Crystal	Symmetry	System	Theory	Remark	IP [eV]
BeCdSe2	Pmc2_1, no. 26	(010) face, d_slab = 13.9 Å	r2SCAN meta-GGA	-	5.70
AlFeLa2O6	I4/m, no. 87	(100) face, d_slab = 10.8 Å	HSE06 hybrid DFT	not the ground state	6.49
InS3Si	P-31m, no. 162	ultrathin sheet, 3-layer	MS1	-	6.48
cotunnite Cl2Pb	Pnma, no. 62	(001) face, d_slab = 10.0 Å	DFT (PBEsol)	-	7.07
Cl6NaTl2Y	R-3, no. 148	(11-20) face, d_slab = 11.3 Å	DFT (PBEsol)	-	6.76
CdCl2OPb	P2_1/c, no. 14	(010) face, d_slab = 12.1 Å	r2SCAN meta-GGA	-	7.21
AgSbSn	F-43m, no. 216	(110) face, d_slab = 7.1 Å	HSE06 hybrid DFT	-	4.37
S4SnZr	P2_1/m, no. 11	ultrathin sheet, 2-layer	r2SCAN+rVV10	-	6.94